Simulation summary

Co at the (10-13)[1-210] symmetric tilt grain boundary in hcp Ru, substituting for Ru, 1.5 solute atoms per nm² by r2SCAN -> min. Co-Ru interatomic distance, d$_{min}$ 2.47 Å, Q$_{Bader}$ of solute Co 0.20 e, solute-induced expansion normal to the boundary (relative to the clean boundary) -0.02 Å